DFT results

LaGa2H2 (10-11) surface (P-3m1, No. 164)
functional: DFT-r2SCAN
surface energy: 0.69 J m-2

B2 ScAl
functional: DFT-r2SCAN
line resistivity at 8 nm linewidth and 300 K (square cross-section, r2SCAN with any spin-orbit coupling correction): 38.2 μΩ cm
Drude relaxation time at room temperature (r2SCAN, with any spin-orbit correction): 25.0 fs
phonon-limited resistivity at 77 K from the Ziman formula (r2SCAN, including any spin-orbit correction): 1.93 μΩ cm
Drude plasma energy at the r2SCAN level, with any correction for the spin-orbit interaction: 3.66 eV
r2SCAN phonon-limited temperature coefficient of resistivity α at room temperature with any correction for spin-orbit coupling: 0.376 % per K
resistivity anisotropy ρ_max/ρ_min (r2SCAN, with any spin-orbit correction): 1.00

Sc3Cu4Ge4 (Immm, No. 71)
functional: DFT-r2SCAN
modulus of rigidity: 72.2 GPa
Young's modulus: 180 GPa

Li7NbO6 (R3)
functional: Boltzmann equation in the hybrid HSE06
wave-like tunneling fraction of κ_L at room temperature from the Boltzmann transport equation with HSE06: 24.31 %
κ_lat anisotropy (most conductive over least conductive direction) at room temperature in HSE06: 1.38
κ_L along the lowest-κ_L direction (HSE06, 300 K): 3.05 W m-1 K-1
mean fractional phonon linewidth ⟨Γ/ω⟩ at room temperature from HSE06: 5.3 %
orientationally averaged κ_ph at room temperature from the BTE with HSE06 force constants: 3.44 W m-1 K-1

chalcopyrite MgGeAs2
functional: a model fitted to full electron-phonon transport (PBEsol, on bands fitted to HSE06's)
n-type PF_max (averaged over directions, model fitted to full electron-phonon matrix elements): 17 μW/(cm K²)

Li5MgIn2 (R-3m), spin-orbit: if heavy
functional: DFT-r2SCAN
electrical resistivity due to phonon scattering at room temperature in the direction of highest conductivity (r²SCAN plus any spin-orbit coupling correction): 10.76 μΩ cm
resistivity anisotropy ρ_max/ρ_min (r2SCAN, with any spin-orbit correction): 1.16
phonon-limited resistivity at 77 K from the Ziman formula (r2SCAN, including any spin-orbit correction): 1.79 μΩ cm
r2SCAN phonon-limited temperature coefficient of resistivity α at room temperature with any correction for spin-orbit coupling: 0.375 % per K
Drude relaxation time at room temperature (r2SCAN, with any spin-orbit correction): 10.3 fs
Drude plasma energy at the r2SCAN level, with any correction for the spin-orbit interaction: 6.49 eV

wurtzite CdS (P63mc)
functional: r²SCAN+rVV10
ΔH_f: -0.79 eV per atom
measured: formation enthalpy = -162 kJ/mol (α (hexagonal), 298 K)

ScZr4Te8 (R-3m, No. 166)
functional: DFT-r2SCAN
magnetic moment: 0.00 Bohr magnetons per atom